First-principles data

With DFT (r2SCAN), we obtain for a-Al0.39B0.36Si0.25O1.625 (remark: a learned potential made the glass) a DC dielectric constant of 5.00. With r2SCAN with HSE06's shift, we obtain for a-AlZrOxNy (Al:Zr = 82:18, O:N = 84:16) (remark: a learned potential made the glass) a theoretical optical band gap (Tauc) of 4.70 eV and a n(633 nm) of 1.873. With r2SCAN with HSE06's shift, we obtain for a-In0.75Si0.19Sn0.06O1.625 (remark: a learned potential made the glass) a theoretical optical band gap (Tauc) of 2.44 eV and a n(633 nm) of 2.016. With DFT (r2SCAN), we obtain for Mo–W metallic glass (80 at.% Mo and 20 at.% W) (remark: a learned potential made the glass) a material density of 11.65 g/cm³, a mean coordination of 13.0, an average bond distance of 2.898 Å and a formation energy E_f of 0.362 eV per atom. With r2SCAN+rVV10, we obtain for a-Si–C–O (60 at.% Si, 30 at.% C and 10 at.% O, mass density 2.331 g cm⁻³) (remark: a learned potential made the glass) a Young's modulus E of 141 GPa, an average bond distance of 2.005 Å, a formation energy E_f of -0.151 eV per atom and a hydrostatic pressure P of -4.8 GPa. Calculations on a-Si0.58Ge0.28Li0.14O1.79 with r2SCAN+rVV10 (remark: a learned potential made the glass) yield a material density of 2.890 g/cm³, a Young's modulus E of 64.5 GPa, an average cation coordination number of 4.06, an average bond distance of 1.720 Å and a formation energy E_f of -2.54 eV per atom. Calculations on amorphous In76Al17W7 oxide with r2SCAN+rVV10 (remark: a learned potential made the glass) yield a material density of 6.364 g/cm³, a Young's modulus E of 106 GPa, an average cation coordination number of 5.40, an average bond distance of 2.088 Å and a formation energy E_f of -2.06 eV per atom. Calculations on a-Zn0.75Si0.17Sn0.08O1.25 with r2SCAN+rVV10 (remark: a learned potential made the glass) yield a material density of 4.991 g/cm³, a Young's modulus E of 89.0 GPa, an average cation coordination number of 4.32, an average bond distance of 1.937 Å and a formation energy E_f of -1.91 eV per atom.